- orthorhombic barium titanium sulfide (BaTiS₃) [Cmmm, No. 65], at the lattice parameters of BaHfS₃: PBEsol+DMFT largest lasting moment of a d shell in the paramagnet 0.049 μB, largest instantaneous moment of a d shell 1.437 μB
- cubic MgHfPd₂ [Fm3̄m, No. 225]: PBEsol+DMFT largest lasting moment of a d shell in the paramagnet 0.000 μB, largest instantaneous moment of a d shell 0.717 μB, mass enhancement of the quasiparticles 1.007